## Sc2InN3 in Pmmm
PET-OMAD-S (machine-learned potential) results
remark: without LO-TO splitting
highest-frequency Γ mode without LO–TO splitting: 611 cm-1